| formula | space group | system | functional | remark | result |
|---|---|---|---|---|---|
| TiAl3 | I4/mmm | Li substitutional on Ti | RPBE on r²SCAN geometries | not checked against measurements | solution energy of Li relative to bulk Li and bulk Ti 1.47 eV |
| fluorinated α-Al2O3(0001), with 15.3 bridging F per nm², after replacing 2.9 O per nm² by 2 F each | - | 1.37 nm² cell | r²SCAN+rVV10 | a rebuilt layer, which a real surface needn't reach | mean Bader charge before modification of surface Al bonded to 1 F of the added atoms 2.60 e; mean net atomic charge (Bader) after modification, surface Al with 1 added F neighbours 2.61 e; average intact back-bond distance to F and O prior to modification, for surface Al subsequently coordinated by 1 added F 1.894 angstrom; mean interatomic distance along the retained back-bonds between surface Al bound to 1 newly introduced F and its F and O neighbours, following modification 1.884 angstrom |
| (La, Al) co-substituted perovskite CaTiO3 (6 La on Ca sites and 6 Al on Ti sites per 8 formula units) | - | one quasi-random cell, stress-free, space group Amm2, pseudocubic axes a ≤ b ≤ c | PBEsol on r²SCAN+rVV10 geometries | not checked against measurements | mean Z*_aa(O) -2.57 e; mean O BEC along b -2.56 e; average Born effective charge of O along the c axis -2.56 e |
| diamond cubic Si | Fd-3m | F on Si's site, charge +1, F relaxed off the site, no free-carrier scattering, 1e20 defects/cm³ | PBEsol (partly with r²SCAN force constants) + T-matrix and Boltzmann transport | the same calculation in r2SCAN missed its lab check on dopants that give free carriers; from a small supercell, whose images affect the defect strongly; rough, as an atom is too loosely held to be harmonic | κ_L (300 K, defect mass perturbation only) 127 W/mK; κ_L (300 K, defect IFC perturbation only) 36.9 W/mK |
| zinc-blende BAs | - | Cr substitutional on B, neutral charge state, spin magnetic moment 3 μ_B | DFT (PBEsol) | from a small supercell, whose images affect the defect strongly | Cr-As bond length (4 nearest As atoms) 2.29 angstrom |
| a 5-atom Ru cluster on monolayer 1T-HfS2 | - | lowest form found, unreacted with the surface | rev-vdW-DF2 | the same calculation in r2SCAN+rVV10 missed its lab check; a larger cell may hold a lower, longer shape; rests on an intact structure that is metastable against reacting with the surface | binding energy per atom relative to isolated adatoms (positive = bound) 0.34 eV; energy required to detach a single atom from the cluster onto the bare surface as an isolated adatom 0.35 eV; energy per atom relative to the bulk metal 1.91 eV; binding energy per atom relative to free atoms (positive = bound) 5.25 eV |
| reaction MoCl* → Mo* + Cl* on Si-terminated tetragonal MoSi2(112) precovered with 7.3 Si per nm² | - | slab cell with a surface area of 1.24 nm² | harmonic transition-state theory on RPBE//rev-vdW-DF2 | the surface itself rearranges; the layer rearranges into a higher form than its reference, and a lower one may exist; the saddle has no imaginary mode on a rigid slab; the search may have missed a lower arrangement of the layer | 200 °C forward rate constant, log10(k/s⁻¹) 8.4; 300 °C forward rate constant, log10(k/s⁻¹) 9.1; 400 °C forward rate constant, log10(k/s⁻¹) 9.6 |
| F-adsorbed IrAl(110) surface in the CsCl structure, 1 F atom per cell | - | slab cell with in-plane area A = 101 Å^2 | PBEsol + Boltzmann transport | the same calculation in r2SCAN missed its lab check on pure metals; a wider cell would probably scatter more | drift-momentum loss fraction 1 − p on electron scattering (specular = 0) 0.247; current-direction-averaged slope of film resistivity versus inverse thickness per surface, thick-film limit 10.08 μΩ cm nm; resistivity increase due to surface scattering times film thickness, per surface, for thick films carrying current along [001] 1.87 μΩ cm nm; resistivity increase due to surface scattering times film thickness, per surface, for thick films carrying current along [1-10] 18.04 μΩ cm nm; σ_d (diffuse scattering, per defect) 1.5 Å²; Δ(ρd) at 1 defect/nm², relative to the clean surface 0.59 μΩ cm nm |
| α-cristobalite SiO2(101) terminated by 4.9 non-geminal single silanol groups per nm² | - | reaction O-SiCl3* + NH3 → O-SiCl2(NH2)* + HCl (co-reactant's ligand exchange; following O-H* + SiCl4 → O-SiCl3* + HCl; the grafted Si is bonded to one O of the surface), in-plane supercell area 1.63 nm² | ωB97M-V//r²SCAN+rVV10 with a CCSD(T) cluster correction | not checked against measurements | ΔE_rxn from the separated reactants to the separated products 0.04 eV; energy of reaction from isolated reactants to adsorbed products, before any product desorbs -0.43 eV; desorption energy of the gaseous product 0.46 eV |
| the aqueous equilibrium [Au(H2O)2]⁺ + C3H4N2 ⇌ [Au(C3H4N2)(H2O)]⁺ + H2O | - | ligand, in any protonation state: imidazole | PBE0-D3(BJ)/SMD//B3LYP-D4 with 12 explicit outer waters | the same calculation in ωB97M-V/SMD missed its lab check; the method's mean absolute error on like measurements is 2.2 log units | log10 of the complex formation constant at 25 °C 9.3 |
| gas-phase ion-pair formation e⁻ + Ta(NEtMe) → Ta⁻ + NEtMe⁺ (rearranged) + e⁻ | - | - | PBE0-D3(BJ)//ωB97X-D3(BJ) | not checked against measurements; an atom's spin-orbit lowering may be too small | thermodynamic energy threshold E_thr at 0 K 8.67 eV |
| aqueous cleavage of the Ge-Si bond of Ge(OSiH3)3-SiH3 (a cluster model of SiGe under its native oxide) by F⁻ | - | associative attack at 1 molar etchant, with 3 more water molecules included explicitly | ωB97M-V/C-PCM//B3LYP-D4 | this method missed its lab check; B3LYP-D4 and ωB97M-V disagree, so the saddle may be misplaced; ωB97M-V's barriers for Ge and SiGe are far above those from measured etch rates | Gibbs energy of activation at 25 °C taken as the largest increase from the reactants or any preceding minimum 150.0 kJ mol⁻¹; lg(k/s⁻¹) per bond from Eyring theory at 25 °C and c(etchant) = 1 mol/L -13.5 |